DFT results

Task: estimate the rev-vdW-DF2 result for Nb₅S₂ [I4/mmm, No. 139].
Answer: net magnetic moment 0.0 μB per atom

Q: What does DFT (r2SCAN) give for InGeTe₃ [R3̄, No. 148]?
A: The net magnetic moment is 0.0 μB per atom.

Q: What does DFT (r2SCAN) give for TaS₅ [P2₁/m, No. 11]?
A: The net magnetic moment is 0.0 μB per atom.

Task: estimate the DFT-PBEsol result for Sr₃AuZr₄(AsO₄)₈ [P1, No. 1] (remark: the magnetic order is undecided).
Answer: net magnetic moment 0.0 μB per atom

Task: estimate the r2SCAN+rVV10 result for K3Ca2F7 [I4/mmm].
Answer: net magnetic moment 0.0 μB per atom

Task: estimate the r2SCAN+rVV10 result for Zn₃Al₂Se₆ [C2, No. 5].
Answer: net magnetic moment 0.0 μB per atom

Q: What does DFT (r2SCAN) give for Ca₃CoC₄ [C2/m, No. 12]?
A: The net magnetic moment is 0.0 μB per atom.

Task: estimate the DFT (r2SCAN) result for TiCr₅ [Cmmm, No. 65].
Answer: net magnetic moment 0.3 μB per atom

Task: estimate the hybrid DFT (HSE06) result for BaSrTi₂O₆ [P4/mmm, No. 123].
Answer: net magnetic moment 0.0 μB per atom

Q: What does DFT (r2SCAN) give for ZrCoCu [Cmcm, No. 63]?
A: The net magnetic moment is 0.0 μB per atom.

Q: What does DFT (r2SCAN) give for CdZn₇O₈ [Cm, No. 8]?
A: The net magnetic moment is 0.0 μB per atom.

Task: estimate the DFT (r2SCAN) result for SrAu₉Zn₂ [I4₁/amd, No. 141].
Answer: net magnetic moment 0.0 μB per atom

Task: estimate the r2SCAN+rVV10 result for AgGe2Te3 [Immm].
Answer: net magnetic moment 0.0 μB per atom

Task: estimate the DFT (r2SCAN) result for Sn₅W₈O₂₂ [P6₃/m, No. 176].
Answer: net magnetic moment 0.0 μB per atom

Task: estimate the DFT (r2SCAN) result for TaPd₁₂In₃ [Cmmm, No. 65].
Answer: net magnetic moment 0.0 μB per atom

Task: estimate the r2SCAN+rVV10 result for MnIn₃Al₈Sb₁₂ [P1, No. 1].
Answer: net magnetic moment 0.2 μB per atom

Q: What does DFT (r2SCAN) give for FeRh7 [Fm-3m]?
A: The net magnetic moment is 0.0 μB per atom.

Q: What does DFT (r2SCAN) give for Hf2Be2Tl [P4/mbm]?
A: The net magnetic moment is 0.0 μB per atom.

Q: What does DFT (r2SCAN) give for Fe₆₄Si₆₃As [Pm3̄m, No. 221]?
A: The net magnetic moment is 0.0 μB per atom.

Task: estimate the DFT (r2SCAN) result for Sc₃AlC₂ [P6₃/mmc, No. 194] (remark: the magnetic order is undecided).
Answer: net magnetic moment 0.2 μB per atom

Q: What does DFT (r2SCAN) give for Sc₂Ta₂C₃ [C2/m, No. 12]?
A: The net magnetic moment is 0.0 μB per atom.

Task: estimate the r2SCAN+D4 result for VS₃ [P2₁/m, No. 11].
Answer: net magnetic moment 0.0 μB per atom

Q: What does rev-vdW-DF2 give for anti-CdI2-type Ta₂C?
A: The net magnetic moment is 0.0 μB per atom.

Q: What does DFT (r2SCAN) give for Hf4C3P [R-3m]?
A: The net magnetic moment is 0.0 μB per atom.